Q: What does SevenNet-l3i5 (machine-learned potential) give for monoclinic Co₃Ni₈ (space group C2/m)?
A: The lowest optical phonon at the zone centre (negative if imaginary) is 111.6 cm⁻¹.

Task: estimate the r2SCAN result for tetragonal CuSiY (space group P4/nmm).
Answer: lowest optical phonon at the zone centre (negative if imaginary) 106.9 cm⁻¹

Q: What does PBEsol give for tetragonal PdPt₅V₄ (space group P4/mmm)?
A: The lowest optical phonon at the zone centre (negative if imaginary) is 46.24 cm⁻¹.

Task: estimate the MACE-MPA-0 (machine-learned potential) result for orthorhombic NiRu₅W₂ (space group Amm2).
Answer: lowest optical phonon at the zone centre (negative if imaginary) 87.87 cm⁻¹

Q: What does EAM (force field) give for Ni2CuAl3 (space group P3m1) (remark: doubtful: it relaxed to a cell whose proportions differ from the given one's by over 8%)?
A: The lowest optical phonon at the zone centre (negative if imaginary) is 49.38 cm⁻¹.

Task: estimate the SevenNet-l3i5 (machine-learned potential) result for orthorhombic ordered Si₀.₅Ge₀.₃₇₅Sn₀.₁₂₅ (space group Pmm2) (+3% biaxial strain in the (010) plane).
Answer: lowest optical phonon at the zone centre (negative if imaginary) 77.99 cm⁻¹

Q: What does MACE-MPA-0 (machine-learned potential) give for Nb10W (space group C2/m)?
A: The lowest optical phonon at the zone centre (negative if imaginary) is 106.9 cm⁻¹.

Task: estimate the MACE-MPA-0 (machine-learned potential) result for Co4PdFe (space group Pmm2).
Answer: lowest optical phonon at the zone centre (negative if imaginary) 88.02 cm⁻¹

Task: estimate the r2SCAN result for rhombohedral Li₆O₆W (space group R-3).
Answer: lowest optical phonon at the zone centre (negative if imaginary) 166.0 cm⁻¹, mean electronic relative permittivity 3.379, long-wavelength refractive index (mean over directions) 1.838 and birefringence (extraordinary less ordinary index) -0.018

Task: estimate the PET-OMAD-S (machine-learned potential) result for trigonal Ag₂CaSe₂ (space group P-3m1).
Answer: lowest optical phonon at the zone centre (negative if imaginary) 61.20 cm⁻¹

Q: What does HSE06 give for infinite-layer nickelate GdNiO₂?
A: The lowest optical phonon at the zone centre (negative if imaginary) is -205.5 cm⁻¹.

Task: estimate the MACE-MPA-0 (machine-learned potential) result for orthorhombic CaPb₂Te₃ (space group Immm).
Answer: lowest optical phonon at the zone centre (negative if imaginary) 38.95 cm⁻¹

Q: What does PET-MAD-S 1.6 (machine-learned potential) give for hexagonal Be₂Hf (space group P6/mmm) (+1.5% uniaxial strain along [11-20])?
A: The lowest optical phonon at the zone centre (negative if imaginary) is 380.4 cm⁻¹.

Task: estimate the r2SCAN result for Nb2Co4Si3 (space group P-3m1) (remark: doubtful: a missing or small moment may come from starting with too little spin, or none).
Answer: lowest optical phonon at the zone centre (negative if imaginary) -181.6 cm⁻¹

Task: estimate the PET-MAD-S 1.6+D3(BJ) (machine-learned potential) result for monoclinic CCl₃F₃Si (space group C2/m).
Answer: lowest optical phonon at the zone centre (negative if imaginary) 22.76 cm⁻¹

Q: What does PET-OMat-S (machine-learned potential) give for LaCu4In (space group Cmmm)?
A: The lowest optical phonon at the zone centre (negative if imaginary) is 65.86 cm⁻¹.

Q: What does PET-OMAD-S+D3(BJ) (machine-learned potential) give for trigonal ordered Ga₀.₇₅Al₀.₂₅Te₀.₂₅Se₀.₇₅ (space group P3m1)?
A: The lowest optical phonon at the zone centre (negative if imaginary) is 15.86 cm⁻¹.

Task: estimate the HSE06 result for orthorhombic CSiTi₃ (space group Cmcm).
Answer: lowest optical phonon at the zone centre (negative if imaginary) 181.6 cm⁻¹

Q: What does MACE-MPA-0 (machine-learned potential) give for CuTa2Sb3 (space group P-4m2)?
A: The lowest optical phonon at the zone centre (negative if imaginary) is 77.34 cm⁻¹.

Q: What does MEAM (force field) give for trigonal Al₃Pt₂ (space group P-3m1) (+1.2% uniaxial strain along [0001])?
A: The lowest optical phonon at the zone centre (negative if imaginary) is 137.2 cm⁻¹.

Task: estimate the PBEsol result for tetragonal copper aluminate (space group P-42m).
Answer: lowest optical phonon at the zone centre (negative if imaginary) 134.2 cm⁻¹

Q: What does PBEsol give for tetragonal ordered Ga₀.₆Al₀.₄As₀.₄Sb₀.₆ (space group I-4m2)?
A: The lowest optical phonon at the zone centre (negative if imaginary) is 45.09 cm⁻¹.

Task: estimate the EAM (force field) result for orthorhombic Cu₇Ni₅ (space group Cmmm).
Answer: lowest optical phonon at the zone centre (negative if imaginary) 87.21 cm⁻¹

Q: What does r2SCAN give for InAl11O17 (space group P63/mmc)?
A: The lowest optical phonon at the zone centre (negative if imaginary) is 39.61 cm⁻¹, the mean electronic relative permittivity is 3.069, the long-wavelength refractive index (mean over directions) is 1.752 and the birefringence (extraordinary less ordinary index) is 0.017.

Task: estimate the SevenNet-0 (machine-learned potential) result for cubic FeGeNi₂ (space group Fm-3m).
Answer: lowest optical phonon at the zone centre (negative if imaginary) 113.1 cm⁻¹

Q: What does PET-MAD-S 1.6+D3(BJ) (machine-learned potential) give for Cd2Mg4S3Se3 (space group P3m1)?
A: The lowest optical phonon at the zone centre (negative if imaginary) is 26.04 cm⁻¹.

Q: What does PET-OMat-S (machine-learned potential) give for Pt5PdGe3 (space group Amm2)?
A: The lowest optical phonon at the zone centre (negative if imaginary) is 45.48 cm⁻¹.

Q: What does vdW-DF3-opt1 give for CO2 (space group P42/mnm) (at 4 GPa)?
A: The lowest optical phonon at the zone centre (negative if imaginary) is 148.8 cm⁻¹.

Q: What does PET-MAD-S 1.6+D3(BJ) (machine-learned potential) give for monoclinic C₈H₄Cl₂N₂ (space group C2/c)?
A: The lowest optical phonon at the zone centre (negative if imaginary) is 35.80 cm⁻¹.

Q: What does PET-OMat-S (machine-learned potential) give for La6InGa2 (space group P-62m)?
A: The lowest optical phonon at the zone centre (negative if imaginary) is 45.21 cm⁻¹.

Task: estimate the PET-OMat-S (machine-learned potential) result for tetragonal Co₄Fe₃Ge (space group P4/mmm).
Answer: lowest optical phonon at the zone centre (negative if imaginary) 124.1 cm⁻¹

Task: estimate the PET-MAD-S 1.6 (machine-learned potential) result for monoclinic AuCdMg₂Zn₄ (space group Pm).
Answer: lowest optical phonon at the zone centre (negative if imaginary) 48.06 cm⁻¹